DFT results

DFT-PBEsol gives beta-Zr in Im-3m a unit cell dimension a of 3.514 angstrom, a density of 6.981 g/cm^3, an avg. NN distance rNN of 3.043 angstrom and a minimum distance from Zr to any other atom of 3.043 angstrom. As measured, it has a = 3.609 Å (BCC, above 862 C) and a density of 6.45 g/cm³ (β, high-temperature phase, first solid formed on freezing).

DFT-PBEsol predicts that cubic CuSr2AsO6 in Fm-3m has a density of 6.023 g/cm^3, an avg. NN distance rNN of 2.042 angstrom, a unit cell dimension a of 7.673 angstrom and a ⟨dNN⟩ (As site, 6-fold coordination) of 1.859 angstrom.